Simulation summary

FePt12In3 (No. 123), neutral point defect V_Pt (site 3 of 5), simulation box of 32 atoms
functional: r2SCAN+rVV10
density of states within about 0.4 eV of the Fermi level: 0.629 states/eV per atom
spin polarisation near the Fermi level: 3.16 %
net spin moment of the cell: 9.775 μB
largest spin moment on one atom: 3.610 μB

molybdenum diphosphide (No. 36)
functional: HISS
density of states within about 0.4 eV of the Fermi level: 0.105 states/eV per atom